First-principles data

Formula, Case, Method, Remark, Result
amorphous In-Ga-O with In:Ga = 3:1, "In atom (bonded to 6 O; 3.85 Å from the defect) at interstitial H (charge +1; as a hydroxyl; nearest metals In at 2.4 Å, In at 2.4 Å, In at 2.8 Å, In at 2.9 Å and In at 2.9 Å)", HSE06 on r2SCAN geometries, "such values missed their lab check, which had only other elements; a learned potential made the glass", quadrupole coupling C_Q of ¹¹⁵In -134 MHz
H-terminated Ge(111) (one H per top Ge atom) with 1.6 HCl per nm² adsorbed, surface area of 1.25 nm² per cell, HSE06//r2SCAN+rVV10, "a rebuilt layer, which a real surface needn't reach; r2SCAN+rVV10 missed its lab check on level shifts", highest occupied level of the slab's upper half (relative to vacuum) -5.47 eV; lowest unoccupied level of the slab's upper half (relative to vacuum) -4.26 eV